Computed values

With GFN1-xTB (tight binding), we obtain for Ti4AlN3 in P63/mmc (-1.2% biaxial strain in the (0001) plane) an energy relative to the unstrained cell of 3.425 meV/atom and a mean in-plane stress, positive in tension of -4.661 GPa.

With PET-OMat-S (machine-learned potential), we obtain for NaMg₂AlSeS₃ in Cm (+1% (010) biaxial strain) an energy relative to the unstrained cell of 0.851 meV/atom and a mean in-plane stress, positive in tension of 0.577 GPa.

With PET-OMAD-S (machine-learned potential), we obtain for Ga₂Al₄P₅As in P3m1 (ε_biax = -4.5% in the (0001) plane, all other strains zero) an energy relative to the unstrained cell of 55.92 meV/atom and a mean in-plane stress, positive in tension of -10.54 GPa.

Calculations on Sr₂MgNbO₆ in C2/m (+1.5% (001) biaxial strain) with PET-OMat-S (machine-learned potential) yield an energy relative to the unstrained cell of 3.710 meV/atom and a mean in-plane stress, positive in tension of 2.952 GPa.

With MACE-MPA-0 (machine-learned potential), we obtain for BaSrCrSnO₆ in F4̄3m (-1.5% (001) biaxial strain) an energy relative to the unstrained cell of 1.928 meV/atom and a mean in-plane stress, positive in tension of -2.477 GPa.

With WC, we obtain for Mg3BN3 in P4/mmm (+1.5% biaxial strain in the (100) plane, other dimensions held) an energy relative to the unstrained cell of 4.688 meV/atom and a mean in-plane stress, positive in tension of 4.453 GPa.

With PET-OMAD-S+D3(BJ) (machine-learned potential), we obtain for Na2O in Fd-3m (+2% biaxial strain in the (111) plane, other dimensions held) an energy relative to the unstrained cell of 3.591 meV/atom and a mean in-plane stress, positive in tension of 0.679 GPa.

With PET-OMAD-S (machine-learned potential), we obtain for Cu3Au-type PdCu₃ (uniaxial [001] strain of -1%) an energy relative to the unstrained cell of 0.309 meV/atom and a uniaxial stress, positive in tension of -0.789 GPa.